Calculated properties

freestanding anatase (I41/amd) TiO2 (100) slab with 8 cation layers, 2×1 cell, with 4 × (O replaced by 2 F) on each face per 72 Å² cell by r²SCAN on r²SCAN+rVV10 geometries (remark: not checked against measurements; these methods wrongly put other TiO2 phases below rutile) → energy relative to the bulk rutile (P42/mnm) phase and free HF and H2O at 0 K -216.7 meV per cation, energy of the parent bulk crystal relative to bulk rutile (P42/mnm) -42.5 meV per cation